First-principles data

* atomic F adsorbed on Mo/N-terminated β-Mo2N(001): RPBE//rev-vdW-DF2 (remark: the same calculation in rev-vdW-DF2 missed its lab check on binding energies) harmonic free energy of adsorption at 10 Pa (200 °C) -3.88 eV, harmonic free energy of adsorption at 10 Pa (300 °C) -3.68 eV, harmonic free energy of adsorption at 10 Pa (400 °C) -3.47 eV
* Mo(C<sub>6</sub>H<sub>6</sub>)<sub>2</sub> on Si-terminated hexagonal MoSi<sub>2</sub>(10-11): rev-vdW-DF2 (remark: this method missed its lab check on binding energies) harmonic free energy of adsorption at 10 Pa (200 °C) 0.05 eV, harmonic free energy of adsorption at 10 Pa (300 °C) 0.30 eV, harmonic free energy of adsorption at 10 Pa (400 °C) 0.54 eV
* CH<sub>3</sub>CH<sub>2</sub>CH<sub>3</sub>/Ru(10-15): rev-vdW-DF2 (remark: this method missed its lab check on binding energies) harmonic free energy of adsorption at 10 Pa (200 °C) 0.48 eV, harmonic free energy of adsorption at 10 Pa (300 °C) 0.71 eV, harmonic free energy of adsorption at 10 Pa (400 °C) 0.95 eV
* O<sub>2</sub>/Ir(111): rev-vdW-DF2 (remark: this method missed its lab check on binding energies) harmonic free energy of adsorption at 10 Pa (200 °C) -0.36 eV, harmonic free energy of adsorption at 10 Pa (300 °C) -0.11 eV, harmonic free energy of adsorption at 10 Pa (400 °C) 0.14 eV
* CHCCCH/Mo(321): rev-vdW-DF2 (remark: this method missed its lab check on binding energies) harmonic free energy of adsorption at 10 Pa (200 °C) -4.37 eV, harmonic free energy of adsorption at 10 Pa (300 °C) -4.08 eV, harmonic free energy of adsorption at 10 Pa (400 °C) -3.80 eV
* CH<sub>2</sub>NH on the Sc/Si-terminated ScSi(010) surface (c < a < b setting): RPBE//rev-vdW-DF2 (remark: the same calculation in rev-vdW-DF2 missed its lab check on binding energies) harmonic free energy of adsorption at 10 Pa (200 °C) 0.05 eV, harmonic free energy of adsorption at 10 Pa (300 °C) 0.30 eV, harmonic free energy of adsorption at 10 Pa (400 °C) 0.55 eV
* TaCl<sub>4</sub> surface species on an Al<sub>3</sub>Ta(110) slab with aluminum termination: optB88-vdW//rev-vdW-DF2 (remark: the same calculation in rev-vdW-DF2 missed its lab check on binding energies; the program warned about an electronic state) harmonic free energy of adsorption at 10 Pa (200 °C) -1.86 eV, harmonic free energy of adsorption at 10 Pa (300 °C) -1.57 eV, harmonic free energy of adsorption at 10 Pa (400 °C) -1.29 eV
* surface-bound HCl on silicon-terminated tetragonal WSi<sub>2</sub>(112): optB88-vdW//rev-vdW-DF2 (remark: the same calculation in rev-vdW-DF2 missed its lab check on binding energies) harmonic free energy of adsorption at 10 Pa (200 °C) 0.66 eV, harmonic free energy of adsorption at 10 Pa (300 °C) 0.86 eV, harmonic free energy of adsorption at 10 Pa (400 °C) 1.05 eV
* SiH2Cl2 adsorbed on Si-terminated C49-TiSi2(021) (axes a < c < b): optB88-vdW//rev-vdW-DF2 (remark: the same calculation in rev-vdW-DF2 missed its lab check on binding energies; some starts fell apart, so it may be short-lived) harmonic free energy of adsorption at 10 Pa (200 °C) 0.74 eV, harmonic free energy of adsorption at 10 Pa (300 °C) 0.97 eV, harmonic free energy of adsorption at 10 Pa (400 °C) 1.19 eV
* SiF<sub>4</sub> surface species on a NiSi<sub>2</sub>(111) slab with silicon termination: rev-vdW-DF2 (remark: this method missed its lab check on binding energies) harmonic free energy of adsorption at 10 Pa (200 °C) 0.87 eV, harmonic free energy of adsorption at 10 Pa (300 °C) 1.08 eV, harmonic free energy of adsorption at 10 Pa (400 °C) 1.29 eV
* Rh(EtCp)(CO)2 adsorbed on Rh(111): optB88-vdW//rev-vdW-DF2 (remark: the same calculation in rev-vdW-DF2 missed its lab check on binding energies) harmonic free energy of adsorption at 10 Pa (200 °C) -1.96 eV, harmonic free energy of adsorption at 10 Pa (300 °C) -1.66 eV, harmonic free energy of adsorption at 10 Pa (400 °C) -1.36 eV
* SiH<sub>4</sub> adsorbed on the Si-terminated TiSi(210) surface (b < c < a): rev-vdW-DF2 (remark: this method missed its lab check on binding energies) harmonic free energy of adsorption at 10 Pa (200 °C) 0.06 eV, harmonic free energy of adsorption at 10 Pa (300 °C) 0.30 eV, harmonic free energy of adsorption at 10 Pa (400 °C) 0.54 eV
* Al(CH<sub>3</sub>)<sub>2</sub>Cl on Al/Sc-terminated Al<sub>3</sub>Sc(111): r2SCAN+rVV10//rev-vdW-DF2 (remark: the same calculation in rev-vdW-DF2 missed its lab check on binding energies; some starts fell apart, so it may be short-lived) harmonic free energy of adsorption at 10 Pa (200 °C) -0.17 eV, harmonic free energy of adsorption at 10 Pa (300 °C) 0.09 eV, harmonic free energy of adsorption at 10 Pa (400 °C) 0.35 eV
* SiI<sub>2</sub> on Si/Ti-terminated Ti<sub>5</sub>Si<sub>3</sub>(0001): RPBE//rev-vdW-DF2 (remark: the same calculation in rev-vdW-DF2 missed its lab check on binding energies; the program warned about an electronic state; some starts fell apart, so it may be short-lived) harmonic free energy of adsorption at 10 Pa (200 °C) -1.42 eV, harmonic free energy of adsorption at 10 Pa (300 °C) -1.14 eV, harmonic free energy of adsorption at 10 Pa (400 °C) -0.87 eV
* Al(N(CH3)2)2F adsorbed on Al/Ir-terminated IrAl(110): r2SCAN+rVV10//rev-vdW-DF2 (remark: the same calculation in rev-vdW-DF2 missed its lab check on binding energies) harmonic free energy of adsorption at 10 Pa (200 °C) -1.63 eV, harmonic free energy of adsorption at 10 Pa (300 °C) -1.31 eV, harmonic free energy of adsorption at 10 Pa (400 °C) -1.00 eV
* Ni(PF<sub>3</sub>)<sub>4</sub> on Ni/Si-terminated NiSi(111): optB88-vdW//rev-vdW-DF2 (remark: the same calculation in rev-vdW-DF2 missed its lab check on binding energies) harmonic free energy of adsorption at 10 Pa (200 °C) 0.64 eV, harmonic free energy of adsorption at 10 Pa (300 °C) 0.91 eV, harmonic free energy of adsorption at 10 Pa (400 °C) 1.18 eV
* SiI<sub>3</sub>OC(CH<sub>3</sub>)(CHC(CH<sub>3</sub>)(O)) adsorbed on Co/Si-terminated CoSi<sub>2</sub>(110): optB88-vdW//rev-vdW-DF2 (remark: the same calculation in rev-vdW-DF2 missed its lab check on binding energies; a lower, chelated state may have been missed) harmonic free energy of adsorption at 10 Pa (200 °C) -0.57 eV, harmonic free energy of adsorption at 10 Pa (300 °C) -0.23 eV, harmonic free energy of adsorption at 10 Pa (400 °C) 0.11 eV
* Al(C<sub>2</sub>H<sub>5</sub>)I<sub>2</sub> surface species on an Al<sub>3</sub>Ti(110) slab with aluminum termination: optB88-vdW//rev-vdW-DF2 (remark: the same calculation in rev-vdW-DF2 missed its lab check on binding energies) harmonic free energy of adsorption at 10 Pa (200 °C) -0.65 eV, harmonic free energy of adsorption at 10 Pa (300 °C) -0.37 eV, harmonic free energy of adsorption at 10 Pa (400 °C) -0.09 eV
* SiH<sub>3</sub>Br surface species on a TaSi<sub>2</sub>(10-12) slab with silicon termination: rev-vdW-DF2 (remark: this method missed its lab check on binding energies) harmonic free energy of adsorption at 10 Pa (200 °C) 0.76 eV, harmonic free energy of adsorption at 10 Pa (300 °C) 0.98 eV, harmonic free energy of adsorption at 10 Pa (400 °C) 1.20 eV
* CH<sub>3</sub>C(CH<sub>2</sub>)OH surface species on a RuAl(100) slab with aluminum termination: rev-vdW-DF2 (remark: this method missed its lab check on binding energies) harmonic free energy of adsorption at 10 Pa (200 °C) -0.02 eV, harmonic free energy of adsorption at 10 Pa (300 °C) 0.26 eV, harmonic free energy of adsorption at 10 Pa (400 °C) 0.54 eV
* AlH<sub>3</sub> on Al/Ni-terminated NiAl(110): optB88-vdW//rev-vdW-DF2 (remark: the same calculation in rev-vdW-DF2 missed its lab check on binding energies) harmonic free energy of adsorption at 10 Pa (200 °C) -0.78 eV, harmonic free energy of adsorption at 10 Pa (300 °C) -0.53 eV, harmonic free energy of adsorption at 10 Pa (400 °C) -0.29 eV
* C<sub>2</sub>H<sub>4</sub>/Pt(111): optB88-vdW//rev-vdW-DF2 (remark: the same calculation in rev-vdW-DF2 missed its lab check on binding energies) harmonic free energy of adsorption at 10 Pa (200 °C) -0.20 eV, harmonic free energy of adsorption at 10 Pa (300 °C) 0.06 eV, harmonic free energy of adsorption at 10 Pa (400 °C) 0.31 eV
* AlI/Cu(111): optB88-vdW//rev-vdW-DF2 (remark: the same calculation in rev-vdW-DF2 missed its lab check on binding energies) harmonic free energy of adsorption at 10 Pa (200 °C) -0.97 eV, harmonic free energy of adsorption at 10 Pa (300 °C) -0.73 eV, harmonic free energy of adsorption at 10 Pa (400 °C) -0.49 eV
* Al(Me-amd)(CH3)2 adsorbed on Al/Rh-terminated RhAl(110), Me-amd: N,N'-dimethylacetamidinate: optB88-vdW//rev-vdW-DF2 (remark: the same calculation in rev-vdW-DF2 missed its lab check on binding energies) harmonic free energy of adsorption at 10 Pa (200 °C) -0.02 eV, harmonic free energy of adsorption at 10 Pa (300 °C) 0.32 eV, harmonic free energy of adsorption at 10 Pa (400 °C) 0.67 eV